Simulation summary

We ran r2SCAN on Ba4BiScTi4O15 in Cmmm and found that its distance to the convex hull is 55 meV/atom, its cohesion energy is 6.22 eV atom⁻¹, its D_calc is 6.39 g/cm3 and its DFT+SOC formation energy is -3.166 eV atom⁻¹. When CsCmPo2 in No. 166 is calculated with r²SCAN+rVV10, the distance to the convex hull is 0.0 meV/atom, the cohesion energy is 3.77 eV atom⁻¹, the D_calc is 7.74 g/cm3, the total magnetization is 0.00 μB per formula unit and the DFT+SOC formation energy is -1.212 eV atom⁻¹.